First-principles data

triclinic InCdTlI$_{3}$Br$_{3}$ (space group P1); r²SCAN+rVV10; mixing energy relative to TlCdInBr$_{6}$ and TlCdInI$_{6}$ in the P312 structure -2.599 meV/atom